Computed values

r2SCAN+rVV10 predicts that orthorhombic Pd2Sr3Sb3 (No. 63) has an average atomic basin volume of strontium from Bader analysis of 19.9 Å3, an average atomic basin volume of palladium from Bader analysis of 25.5 Å3 and an average atomic basin volume of antimony from Bader analysis of 34.3 Å3.
DFT-r2SCAN gives C15 Pt2Tm a ratio of absorption cross-section to particle volume for a small sphere suspended in water at wavelengths of 400 to 700 nm of 9.4 μm²/μm³ and a ratio of absorption cross-section to particle volume for a small sphere suspended in water at wavelengths of 700 to 1350 nm of 5.8 μm²/μm³.
DFT-r2SCAN gives rhombohedral Al9Ca5 (No. 166) a density of states at the Fermi level of 0.45 per eV per atom.
r2SCAN+rVV10 gives Li2ScBr5 (Cm) an effective mass of electrons of 5.80 m₀.
r2SCAN+rVV10 predicts that monoclinic V2PaTl3Te6 (No. 12) has a formation enthalpy of -0.64 eV per atom.
DFT-r2SCAN predicts that tetragonal Ni12FeSb3 (No. 123) has an average atomic basin volume of iron from Bader analysis of 10.3 Å3, an average atomic basin volume of nickel from Bader analysis of 11.3 Å3 and an average atomic basin volume of antimony from Bader analysis of 16.2 Å3.
DFT-r2SCAN gives hexagonal Al2RuHf6 (No. 189) a wavelength of the reflectance dip of 580 nm and a reflectance at the dip of 46 %.
DFT-r2SCAN predicts that tetragonal AgRuCa2N (No. 123) has a formation enthalpy of -0.50 eV per atom.
DFT-r2SCAN predicts that tetragonal ZnVNbTi (No. 99) has an Im ε_inter at ħω = 3 eV of 23 and an Im ε_inter at ħω = 5 eV of 8.4.
r2SCAN+rVV10 predicts that triclinic C12H22N2O2S2 (No. 2) has an electron mass 8° off the ab-plane normal of 5.2 m₀, an electron effective mass at 21° from the normal to the bc plane of 9.8 m₀ and an electron m* at 15° relative to [1−10] of 14 m₀.
DFT-r2SCAN gives rhombohedral Sn4CuRh2 (No. 166) an Im ε_inter at ħω = 0.5 eV of 47, an Im ε_inter at ħω = 0.75 eV of 40, an Im ε_inter at ħω = 1 eV of 25, an Im ε_inter at ħω = 1.25 eV of 18, an Im ε_inter at ħω = 1.5 eV of 16 and an Im ε_inter at ħω = 2 eV of 16.
DFT-r2SCAN gives tetragonal Rh2NbTi (No. 123) a titanium electric field gradient (Vzz) of 1.05 ×10²¹ V/m², a η of the EFG at Ti of 0.00, a Ti quadrupolar coupling magnitude of 6.29 MHz, a highest zero-field quadrupole resonance frequency of the Ti nuclei of 1.35 MHz, a niobium electric field gradient (Vzz) of -2.19 ×10²¹ V/m² and a η of the EFG at Nb of 0.00.
DFT-r2SCAN predicts that monoclinic Ca3(SO4)3·2H2O (No. 5) has an energy above hull (E_hull) of 17 meV/atom, an E_coh per atom of 4.71 eV per atom and a mass per unit volume of 2.80 g/cm³.
DFT-r2SCAN gives orthorhombic Ru4Dy3Si12 (No. 64) a V/N of 15.9 Å3/atom.
DFT-r2SCAN gives tetragonal Ru2PrSi2 (No. 139) a Fermi-level DOS projected onto Pr 5d orbitals (per eV per Pr atom) of 0.53, a Fermi-level DOS projected onto Ru 4d orbitals (per eV per Ru atom) of 0.45 and a Fermi-level DOS projected onto Si 3p orbitals (per eV per Si atom) of 0.20.
DFT-HSE06 gives rhombohedral ordered Sr0.75Ca0.25Br2 (No. 166) a calculated minimum direct energy gap of 5.47 eV and a calculated band-gap energy (incl. SOC) of 5.40 eV.
DFT-r2SCAN predicts that monoclinic Sn3ZnSr2 (No. 8) has a density of states at the Fermi level with spin-orbit coupling of 0.27 per eV per atom.
r2SCAN+SOC predicts that rhombohedral iron carbide (No. 167) has a MAE density of 1.08 MJ/m³, a magnetocrystalline energy of 0.091 meV per magnetic atom, a μ₀H_K of 1.4 T, a hardness parameter κ of 0.59, a theoretical maximum energy product of 788 kJ/m³ and a spin part of the magnetisation of 1.99 T. In experiments on Fe3C (Pnma), the saturation magnetisation is 1.24 T (293 K). In experiments on Fe3C (cementite, Pnma), the magnetic anisotropy constant is 0.334 MJ/m³ (single crystal, 5 K, magnetocrystalline anisotropy energy, easy axis c, hard axis a).
DFT-r2SCAN predicts that hexagonal Ni7Fe2 (No. 189) has a dNN(Fe–Ni) of 2.36 Å and a shortest Ni–Ni bond length of 2.41 Å.
DFT-r2SCAN predicts that tetragonal Sn2ZnTb (No. 129) has a number of 5p electrons per tin atom in filled states of 2.9 and a DOS-weighted average of E − EF over occupied Sn 5p states of -2.67 eV.
r2SCAN shifted to the HSE06 gap predicts that monoclinic WMg2AgO6 (No. 14) has a n(0) of 2.57, a high-frequency dielectric constant of 6.63, a long-wavelength Δn of 0.607, a birefringence Δn at 589 nm of 1.585, a direct-transition absorption onset at α = 1 × 10⁴ cm⁻¹ of 1.87 eV and a calculated absorption onset relative to the band gap of 0.13 eV.
r2SCAN+U shifted to the HSE06 gap gives rhombohedral CoSiB2O6 (No. 148) an ordinary-ray index of refraction at a wavelength of 589 nm of 1.82 and a refractive index along the c axis at 589 nm of 1.75.
DFT-r2SCAN gives tetragonal AuTiZr2N (No. 123) a dNN(Ti–N) of 2.05 Å, a dNN(Zr–N) of 2.24 Å and a dNN(Zr–Au) of 3.03 Å.
DFT-r2SCAN gives orthorhombic SrVO5SeF (No. 61) a valence-band separation Ev1 − Ev2 of 0.02 eV.
DFT-r2SCAN predicts that tetragonal Bi4InPd15 (No. 123) has a density of states at the Fermi level with spin-orbit coupling of 0.60 per eV per atom.
r2SCAN+rVV10 predicts that triclinic C15H13ClN2O2 (No. 2) has an average Bader charge of C of 0.20 e, an average Bader charge of H of 0.10 e, an average Bader charge of O of -1.20 e, an average Bader charge of N of -0.83 e and an average Bader charge of Cl of -0.25 e.
DFT-r2SCAN gives orthorhombic Au2Ag (No. 63) an average Bader charge of Ag of 0.26 e and an average Bader charge of Au of -0.13 e.
DFT-r2SCAN predicts that A15 Ta3Sb has an average atomic basin volume of tantalum from Bader analysis of 17.0 Å3 and an average atomic basin volume of antimony from Bader analysis of 22.2 Å3.
r2SCAN+rVV10 gives rhombohedral AsTe3 (No. 166) a bulk modulus B of 62 GPa.
r2SCAN+U gives cubic U2Ac2O7 (No. 227) an effective mass of electrons of 0.63 m₀.
DFT-r2SCAN predicts that KAlGe2O6 (C2/c) has a band gap Eg neglecting spin-orbit coupling (r2SCAN) of 4.11 eV.
DFT-r2SCAN gives cubic BiPd2Ca (No. 225) a bulk modulus B of 85 GPa.